amorphous InGaZnO4 of low density (5.24 g/cm³), O atom (bonded to 2 In and 1 Zn; 3.93 Å from the defect) at interstitial H (charge -1; as H on metal; nearest metals In at 1.9 Å, In at 2.1 Å, Ga at 3.1 Å, Zn at 3.3 Å and Zn at 3.5 Å); r2SCAN meta-GGA (remark: not checked against measurements; a learned potential made the glass; usually not the lowest form at this charge; without the cell's charged background, about 0.2 eV higher per unit of positive charge; with the core hole its sign may differ); initial-state O 1s core-level binding energy shift relative to the O average in the defect-free film -0.50 eV; initial-state O 1s core-level binding energy shift relative to the same atom in the defect-free structure -0.09 eV